Relaxed structures from a DFT study of Al on Zr's site next to W on Hf's site in HfZrO4 (Pc)

They can include metastable forms and reference structures, such as a clean host or a free molecule. Learned potentials proposed many of the starting structures, and made any amorphous part.

A periodic cell (AlHf23O96WZr23, charge -1, net moment 2 μB), relaxed in DD-r2SCAN (20.5% exact exchange):
144
Lattice="-5.2573 -10.0683 5.0593 -5.2122 5.0342 -10.1186 5.2723 -5.0342 -10.1186" pbc="T T T"
Zr -0.112 -1.182 -17.678
O -1.348 -4.838 -16.432
O -1.38 0.157 -16.406
O -0.672 -2.191 -15.876
Hf -2.386 -6.189 -15.175
Hf 0.233 -3.863 -15.162
Hf -2.423 -1.193 -15.156
O -3.601 -5.039 -14.056
O -1.071 -4.872 -13.902
O -3.78 -0.175 -13.895
O -1.168 0.183 -13.89
O -1.871 -7.185 -13.369
O 0.747 -2.861 -13.354
O -4.5 -2.828 -13.373
O -1.88 -2.179 -13.371
O -4.552 -7.731 -13.301
Zr -2.742 -3.885 -12.652
Zr -2.794 -8.802 -12.612
Zr -0.092 -6.215 -12.631
Zr 2.522 -3.835 -12.613
Zr -0.115 -1.18 -12.627
Zr -2.746 1.176 -12.629
Al -5.566 -6.342 -12.461
O -4.099 -5.309 -11.516
O -4.021 -10.243 -11.352
O -1.387 -9.872 -11.382
O 1.245 -5.207 -11.35
O -1.385 -4.862 -11.368
O -3.994 -0.201 -11.357
O -1.387 0.174 -11.355
O 3.862 -4.85 -11.343
O -5.983 -7.252 -10.866
O -5.954 -2.233 -10.861
O -3.315 -7.913 -10.768
O -0.707 -7.226 -10.838
O -3.322 -2.901 -10.812
O 1.942 -2.839 -10.793
O -0.697 -2.196 -10.819
O -3.314 2.199 -10.83
Hf -5.051 -3.937 -10.189
Hf -2.429 -11.22 -10.12
Hf -5.079 -8.89 -10.099
Hf 0.195 -8.897 -10.127
Hf -2.443 -6.21 -10.137
Hf 2.819 -6.197 -10.09
Hf 0.206 -3.863 -10.091
Hf -2.427 -1.2 -10.106
Hf -5.041 1.172 -10.109
O -1.185 -9.869 -8.85
O -3.829 -5.234 -8.906
O -1.188 -4.852 -8.853
O -6.46 -4.842 -8.867
O -6.41 0.17 -8.858
O -3.802 -10.253 -8.839
O 1.45 -5.204 -8.826
O 4.071 -4.845 -8.821
O -3.79 -0.184 -8.847
O -1.168 0.171 -8.846
O -7.148 -7.207 -8.383
O -1.908 -12.226 -8.324
O -4.55 -7.906 -8.289
O 0.71 -7.892 -8.341
O -1.926 -7.188 -8.302
O 3.342 -7.208 -8.308
O -4.541 -2.89 -8.333
O 0.717 -2.856 -8.294
O -7.16 -2.157 -8.295
O -1.909 -2.167 -8.295
O -4.518 2.178 -8.316
Zr -0.142 -11.24 -7.596
Zr -2.764 -8.887 -7.568
Zr 2.472 -8.892 -7.581
Zr -5.39 -6.21 -7.588
Zr -0.136 -6.219 -7.56
Zr -8.018 -3.851 -7.573
Zr -2.769 -3.861 -7.602
Zr -5.367 -1.202 -7.584
Zr -0.119 -1.175 -7.562
Zr -2.751 1.178 -7.579
Zr 2.497 -3.823 -7.532
O 1.222 -10.259 -6.354
O -4.018 -10.247 -6.293
O -1.393 -9.874 -6.278
O -9.267 -5.19 -6.275
O -4.015 -5.221 -6.34
O 1.214 -5.188 -6.287
O -6.638 -4.853 -6.322
O -1.398 -4.84 -6.312
O -3.996 -0.186 -6.306
O -1.374 0.197 -6.303
O -0.714 -12.262 -5.814
O -3.342 -7.874 -5.77
O 1.896 -7.853 -5.828
O -5.972 -7.223 -5.793
O -0.703 -7.224 -5.768
O -3.316 -2.851 -5.78
O -5.922 -2.192 -5.785
O -0.703 -2.171 -5.76
O -3.319 2.198 -5.784
O -8.563 -2.841 -5.749
O 1.903 -2.819 -5.721
Hf -2.422 -6.213 -5.062
Hf -5.054 -3.868 -5.06
Hf 0.182 -13.851 -4.967
Hf -2.38 -11.243 -4.991
Hf -5.057 -8.891 -5.043
Hf 0.194 -8.942 -5.006
Hf -7.693 -6.175 -5.036
Hf 0.185 -3.841 -5.031
Hf -2.429 -1.171 -5.045
O -3.78 -10.235 -3.78
O -3.809 -5.223 -3.808
O -9.056 -5.148 -3.759
O -1.197 -4.859 -3.789
O -6.43 -4.849 -3.806
O -3.769 -0.172 -3.776
O -1.177 0.191 -3.777
O -1.068 -9.994 -3.709
O -7.168 -7.199 -3.257
O -1.915 -7.234 -3.273
O -4.529 -2.87 -3.266
O -1.889 -12.237 -3.202
O -4.543 -7.909 -3.235
O 0.686 -2.883 -3.2
O -1.912 -2.17 -3.249
Zr -2.728 -8.923 -2.499
Zr -5.398 -6.212 -2.528
Zr -0.153 -6.22 -2.523
Zr -2.768 -3.858 -2.526
Zr -0.149 -1.167 -2.491
O -4.021 -5.22 -1.267
O -4.001 -10.275 -1.232
O -1.422 -9.991 -1.24
O -1.405 -4.858 -1.246
O -3.332 -7.899 -0.708
O -5.956 -7.209 -0.706
O -3.351 -2.834 -0.729
O -0.729 -2.189 -0.694
Hf -5.063 -8.903 0.005
Hf -2.448 -6.216 0.008
W -2.428 -11.228 0.05
O -3.835 -5.216 1.24
O -3.834 -10.284 1.276
O -4.554 -7.902 1.802

A periodic cell (AlHf23O96WZr23, charge +1), relaxed in r2SCAN:
144
Lattice="-5.2808 -10.1022 5.078 -5.2348 5.0511 -10.1561 5.2962 -5.0511 -10.1561" pbc="T T T"
Zr -0.114 -1.188 -17.769
O -1.354 -4.862 -16.462
O -1.379 0.187 -16.495
O -0.681 -2.223 -15.965
Hf -2.338 -6.233 -15.156
Hf 0.217 -3.915 -15.214
Hf -2.403 -1.188 -15.247
O -3.727 -5.206 -13.951
O -3.794 -0.179 -13.994
O -1.164 0.158 -13.952
O -0.932 -5.058 -13.908
O -1.872 -2.228 -13.465
O -4.535 -7.921 -13.414
O -4.528 -2.874 -13.406
O 0.76 -2.901 -13.437
O -1.873 -7.244 -13.35
Zr -2.758 -8.923 -12.665
Zr -5.383 -6.237 -12.675
Zr -2.717 -3.879 -12.656
Zr 2.546 -3.872 -12.681
Zr -0.106 -1.215 -12.69
Zr -2.736 1.172 -12.69
Al -0.312 -6.366 -12.524
O 1.161 -5.326 -11.611
O -4.038 -10.296 -11.396
O -1.4 -9.953 -11.395
O -4.033 -5.241 -11.393
O -1.395 -4.949 -11.435
O 3.887 -4.883 -11.432
O -4.008 -0.193 -11.431
O -1.375 0.171 -11.391
O -3.343 -7.93 -10.851
O -5.966 -7.254 -10.872
O -0.702 -7.264 -10.889
O 1.936 -2.907 -10.875
O -5.947 -2.184 -10.873
O -0.706 -2.243 -10.904
O -3.343 2.206 -10.897
O -3.308 -2.876 -10.85
Hf 0.192 -3.967 -10.26
Hf -2.452 -11.3 -10.15
Hf -2.446 -6.255 -10.159
Hf 2.817 -6.234 -10.192
Hf -5.076 1.165 -10.189
Hf -5.078 -8.935 -10.139
Hf 0.174 -8.923 -10.147
Hf -5.074 -3.87 -10.146
Hf -2.419 -1.189 -10.14
O 1.43 -5.248 -8.968
O -3.812 -10.303 -8.875
O -1.186 -9.921 -8.877
O -3.804 -5.256 -8.87
O -6.404 -4.867 -8.855
O -1.193 -4.86 -8.908
O 4.077 -4.867 -8.904
O -3.816 -0.183 -8.911
O -6.447 0.2 -8.892
O -1.156 0.184 -8.844
O -1.89 -12.299 -8.365
O 3.34 -7.219 -8.37
O 0.702 -2.897 -8.377
O -7.164 -2.172 -8.37
O -4.555 2.173 -8.384
O -4.556 -7.933 -8.331
O 0.705 -7.937 -8.331
O -7.162 -7.234 -8.342
O -1.916 -7.224 -8.339
O -4.513 -2.87 -8.336
O -1.902 -2.169 -8.322
Zr -2.746 -3.893 -7.672
Zr 2.485 -3.878 -7.652
Zr -0.12 -11.26 -7.596
Zr -2.775 -8.919 -7.607
Zr 2.498 -8.918 -7.605
Zr -5.379 -6.222 -7.566
Zr -0.141 -6.245 -7.622
Zr -7.983 -3.844 -7.57
Zr -5.406 -1.184 -7.639
Zr -0.094 -1.22 -7.625
Zr -2.806 1.2 -7.632
O 1.239 -5.233 -6.371
O -4.024 -10.299 -6.319
O 1.239 -10.283 -6.313
O -1.4 -9.91 -6.319
O -9.297 -5.225 -6.32
O -4.028 -5.086 -6.292
O -6.669 -4.881 -6.297
O -1.397 -4.81 -6.337
O -4.009 -0.243 -6.349
O -1.515 0.085 -6.275
O -0.717 -12.308 -5.801
O -3.362 -7.856 -5.812
O 1.912 -7.894 -5.808
O -5.977 -7.249 -5.779
O -0.714 -7.214 -5.78
O 1.887 -2.822 -5.838
O -5.959 -2.229 -5.849
O -3.361 2.194 -5.847
O -8.576 -2.851 -5.743
O -3.259 -2.652 -5.706
O -0.725 -2.125 -5.706
Hf 0.198 -13.965 -5.062
Hf -2.442 -11.295 -5.074
Hf -5.072 -8.928 -5.069
Hf 0.2 -8.911 -5.063
Hf -7.72 -6.235 -5.067
Hf -2.448 -6.186 -5.062
Hf 0.205 -3.894 -5.077
W -2.401 -1.157 -5.086
Hf -5.126 -3.811 -4.948
O -3.515 -0.095 -4.025
O -3.812 -10.292 -3.8
O -1.175 -9.926 -3.801
O -9.095 -5.24 -3.797
O -3.824 -5.159 -3.778
O -6.458 -4.865 -3.784
O -1.198 -4.834 -3.813
O -1.088 0.133 -3.843
O -1.96 -2.107 -3.423
O -1.936 -12.278 -3.267
O -4.549 -7.914 -3.28
O -7.197 -7.23 -3.273
O -1.942 -7.21 -3.278
O 0.711 -2.875 -3.288
O -4.604 -2.727 -3.189
Zr -2.775 -8.913 -2.532
Zr -5.417 -6.251 -2.516
Zr -0.16 -6.229 -2.548
Zr -2.84 -3.789 -2.507
Zr -0.08 -1.174 -2.536
O -4.063 -5.225 -1.251
O -1.426 -4.858 -1.273
O -4.083 -10.254 -1.247
O -1.428 -9.915 -1.236
O -0.764 -2.231 -0.808
O -3.342 -7.879 -0.727
O -6.008 -7.301 -0.743
O -3.352 -2.887 -0.676
Hf -2.45 -11.288 0.019
Hf -5.031 -8.886 0.047
Hf -2.459 -6.196 -0.008
O -3.769 -10.265 1.294
O -3.841 -5.241 1.279
O -4.551 -7.92 1.836

A periodic cell (AlHf23O96WZr23, net moment 1 μB), relaxed in r2SCAN:
144
Lattice="-5.2808 -10.1022 5.078 -5.2348 5.0511 -10.1561 5.2962 -5.0511 -10.1561" pbc="T T T"
Zr -0.084 -1.19 -17.768
O -1.324 -4.846 -16.51
O -1.36 0.129 -16.485
O -0.65 -2.299 -15.869
Hf -2.354 -6.196 -15.185
W 0.229 -3.924 -15.184
Hf -2.416 -1.193 -15.211
O -1.204 -4.617 -14.108
O -3.803 -0.183 -13.991
O -1.163 0.199 -13.963
O -3.792 -5.239 -13.944
O 0.703 -2.85 -13.534
O -4.499 -7.913 -13.406
O -4.542 -2.884 -13.41
O -1.949 -2.101 -13.357
O -1.792 -7.103 -13.319
Zr -2.725 -8.867 -12.681
Zr -5.384 -6.222 -12.688
Zr -2.727 -3.866 -12.686
Zr 2.514 -3.9 -12.716
Zr -0.129 -1.181 -12.693
Zr -2.748 1.183 -12.698
Al -0.216 -6.495 -12.342
O 1.18 -5.377 -11.565
O -1.34 -4.996 -11.512
O -4.012 -10.286 -11.405
O -1.388 -9.924 -11.394
O -4.012 -5.239 -11.396
O 3.869 -4.87 -11.415
O -4.002 -0.196 -11.424
O -1.372 0.188 -11.407
O -3.32 -7.913 -10.855
O -5.957 -7.255 -10.874
O 1.914 -2.905 -10.918
O -5.95 -2.189 -10.87
O -0.704 -2.244 -10.898
O -3.326 2.206 -10.888
O -0.688 -7.295 -10.783
O -3.303 -2.889 -10.841
Hf -2.449 -6.221 -10.153
Hf 2.831 -6.245 -10.177
Hf 0.197 -3.958 -10.245
Hf -2.42 -1.185 -10.159
Hf -5.059 1.169 -10.175
Hf -2.449 -11.29 -10.143
Hf 0.204 -8.98 -10.112
Hf -5.063 -8.928 -10.147
Hf -5.066 -3.873 -10.147
O 1.443 -5.253 -8.953
O -3.812 -10.279 -8.878
O -1.186 -9.935 -8.864
O -3.816 -5.244 -8.868
O -6.437 -4.861 -8.873
O -1.194 -4.858 -8.932
O 4.098 -4.872 -8.886
O -3.81 -0.191 -8.894
O -6.448 0.196 -8.907
O -1.172 0.177 -8.89
O 0.722 -2.899 -8.387
O -4.547 2.185 -8.382
O -1.928 -12.29 -8.338
O 0.702 -7.956 -8.295
O -4.559 -7.927 -8.328
O -7.18 -7.218 -8.334
O -1.936 -7.215 -8.321
O 3.348 -7.21 -8.317
O -4.553 -2.878 -8.339
O -7.182 -2.161 -8.344
O -1.922 -2.164 -8.331
Zr -0.13 -11.294 -7.588
Zr -2.773 -8.915 -7.595
Zr 2.502 -8.916 -7.606
Zr -5.396 -6.22 -7.584
Zr -0.154 -6.242 -7.627
Zr -8.017 -3.852 -7.591
Zr -2.78 -3.859 -7.61
Zr 2.49 -3.89 -7.632
Zr -5.408 -1.169 -7.633
Zr -0.12 -1.211 -7.627
Zr -2.781 1.19 -7.615
O 1.234 -5.246 -6.368
O -1.401 -4.864 -6.353
O -4.033 -10.303 -6.322
O 1.253 -10.29 -6.315
O -1.404 -9.927 -6.317
O -9.296 -5.22 -6.318
O -4.042 -5.202 -6.297
O -6.663 -4.851 -6.307
O -4.076 -0.136 -6.344
O -1.405 0.188 -6.339
O -0.715 -12.304 -5.778
O -3.347 -7.898 -5.782
O 1.933 -7.913 -5.773
O -5.976 -7.237 -5.769
O -0.715 -7.237 -5.78
O 1.937 -2.867 -5.811
O -3.344 -2.83 -5.777
O -5.974 -2.177 -5.801
O -0.691 -2.2 -5.805
O -3.389 2.19 -5.805
O -8.583 -2.837 -5.74
Hf 0.201 -13.97 -5.059
Hf -2.46 -11.305 -5.077
Hf -5.08 -8.925 -5.068
Hf 0.188 -8.926 -5.068
Hf -7.713 -6.217 -5.066
Hf -2.458 -6.201 -5.066
Hf 0.19 -3.887 -5.094
Hf -2.419 -1.168 -5.082
Hf -5.078 -3.801 -5.004
O -3.751 0.01 -3.995
O -3.821 -10.291 -3.806
O -1.202 -9.921 -3.807
O -9.082 -5.223 -3.79
O -3.834 -5.173 -3.78
O -6.464 -4.828 -3.782
O -1.201 -4.849 -3.826
O -1.149 0.176 -3.806
O -1.925 -12.294 -3.274
O -4.568 -7.922 -3.257
O -7.203 -7.213 -3.256
O -1.948 -7.208 -3.258
O 0.703 -2.88 -3.281
O -1.935 -2.134 -3.264
O -4.586 -2.747 -3.147
Zr -0.161 -6.225 -2.551
Zr -2.784 -8.918 -2.531
Zr -5.425 -6.228 -2.522
Zr -2.814 -3.804 -2.509
Zr -0.126 -1.181 -2.532
O -4.044 -10.294 -1.253
O -1.408 -4.86 -1.274
O -1.411 -9.918 -1.248
O -4.047 -5.258 -1.239
O -3.351 -7.911 -0.705
O -6.006 -7.255 -0.707
O -0.726 -2.202 -0.727
O -3.334 -2.913 -0.634
Hf -2.458 -11.284 0.009
Hf -5.083 -8.928 0.006
Hf -2.457 -6.217 -0.01
O -3.818 -10.283 1.28
O -3.839 -5.258 1.288
O -4.579 -7.936 1.837

A periodic cell (AlHf23O96WZr23, charge -1, net moment 2 μB), relaxed in r2SCAN:
144
Lattice="-5.2808 -10.1022 5.078 -5.2348 5.0511 -10.1561 5.2962 -5.0511 -10.1561" pbc="T T T"
Zr -0.11 -1.187 -17.745
O -1.358 -4.854 -16.489
O -1.389 0.156 -16.464
O -0.675 -2.202 -15.932
Hf -2.395 -6.21 -15.234
Hf 0.236 -3.876 -15.22
Hf -2.433 -1.197 -15.214
O -3.611 -5.056 -14.109
O -1.069 -4.885 -13.952
O -3.791 -0.179 -13.944
O -1.167 0.187 -13.941
O -4.573 -7.756 -13.355
O -1.881 -7.205 -13.42
O 0.748 -2.872 -13.405
O -4.523 -2.84 -13.423
O -1.892 -2.183 -13.421
Zr -2.806 -8.83 -12.661
Zr -0.089 -6.236 -12.68
Zr -2.749 -3.897 -12.7
Zr 2.535 -3.848 -12.662
Zr -0.114 -1.183 -12.677
Zr -2.756 1.181 -12.677
Al -5.59 -6.36 -12.513
O -4.122 -5.326 -11.56
O -4.042 -10.278 -11.391
O -1.396 -9.905 -11.421
O 1.247 -5.224 -11.387
O -1.394 -4.878 -11.406
O 3.875 -4.867 -11.381
O -4.015 -0.203 -11.395
O -1.397 0.175 -11.393
O -6.008 -7.281 -10.911
O -0.71 -7.254 -10.876
O -5.981 -2.245 -10.901
O -0.701 -2.207 -10.858
O -3.329 2.209 -10.867
O -3.332 -7.935 -10.809
O -3.338 -2.908 -10.849
O 1.951 -2.845 -10.831
Hf -2.439 -11.257 -10.16
Hf 0.198 -8.927 -10.167
Hf -2.452 -6.232 -10.177
Hf -5.07 -3.95 -10.229
Hf -5.101 -8.92 -10.14
Hf 2.833 -6.219 -10.129
Hf 0.209 -3.875 -10.13
Hf -2.436 -1.204 -10.146
Hf -5.062 1.175 -10.148
O -3.814 -10.29 -8.87
O -1.185 -9.899 -8.882
O -3.841 -5.253 -8.942
O 1.463 -5.224 -8.857
O -6.485 -4.853 -8.898
O -1.187 -4.866 -8.884
O 4.095 -4.859 -8.853
O -3.801 -0.187 -8.879
O -6.432 0.172 -8.89
O -1.167 0.174 -8.879
O -1.919 -12.265 -8.355
O 0.71 -7.92 -8.374
O -7.182 -7.229 -8.42
O -4.564 -2.901 -8.364
O -4.572 -7.934 -8.323
O -1.937 -7.21 -8.334
O 3.353 -7.231 -8.339
O 0.718 -2.866 -8.326
O -7.195 -2.162 -8.327
O -1.92 -2.172 -8.326
O -4.542 2.183 -8.347
Zr -0.141 -11.278 -7.627
Zr -2.775 -8.916 -7.599
Zr 2.485 -8.922 -7.611
Zr -5.412 -6.23 -7.62
Zr -0.134 -6.24 -7.59
Zr -8.052 -3.864 -7.604
Zr -2.78 -3.874 -7.633
Zr 2.51 -3.836 -7.562
Zr -5.388 -1.206 -7.614
Zr -0.118 -1.179 -7.593
Zr -2.761 1.182 -7.61
O 1.223 -10.293 -6.374
O -4.036 -5.238 -6.361
O -4.04 -10.282 -6.313
O -1.404 -9.905 -6.295
O -9.312 -5.206 -6.294
O 1.216 -5.203 -6.305
O -6.67 -4.869 -6.342
O -1.407 -4.855 -6.332
O -4.017 -0.187 -6.326
O -1.384 0.198 -6.322
O -0.717 -12.306 -5.835
O -3.358 -7.897 -5.791
O 1.904 -7.876 -5.848
O -6 -7.251 -5.815
O -0.706 -7.251 -5.788
O -3.33 -2.858 -5.8
O -8.6 -2.847 -5.77
O -5.948 -2.202 -5.804
O -0.706 -2.18 -5.78
O -3.334 2.208 -5.803
O 1.914 -2.824 -5.736
Hf -5.079 -8.919 -5.065
Hf -7.727 -6.195 -5.058
Hf -2.431 -6.234 -5.084
Hf -5.075 -3.882 -5.082
Hf 0.187 -3.853 -5.05
Hf -2.438 -1.176 -5.066
Hf 0.185 -13.896 -4.986
Hf -2.389 -11.282 -5.012
Hf 0.195 -8.974 -5.026
O -3.789 -10.27 -3.794
O -9.091 -5.168 -3.772
O -3.821 -5.244 -3.823
O -6.454 -4.863 -3.82
O -1.198 -4.875 -3.803
O -3.78 -0.176 -3.788
O -1.177 0.194 -3.79
O -1.058 -10.035 -3.719
O -1.927 -7.26 -3.289
O -7.204 -7.221 -3.271
O -4.553 -2.882 -3.279
O -1.924 -2.176 -3.262
O -1.9 -12.279 -3.217
O -4.567 -7.937 -3.248
O 0.685 -2.895 -3.212
Zr -2.74 -8.951 -2.51
Zr -5.421 -6.232 -2.54
Zr -0.152 -6.241 -2.534
Zr -2.779 -3.872 -2.539
Zr -0.149 -1.171 -2.501
O -4.043 -5.238 -1.268
O -4.023 -10.311 -1.232
O -1.43 -10.026 -1.242
O -1.415 -4.874 -1.247
O -3.347 -7.923 -0.71
O -5.983 -7.236 -0.707
O -3.367 -2.841 -0.731
O -0.733 -2.2 -0.694
W -2.439 -11.266 0.05
Hf -5.086 -8.932 0.003
Hf -2.457 -6.237 0.006
O -3.847 -5.236 1.245
O -3.847 -10.325 1.282
O -4.577 -7.931 1.806
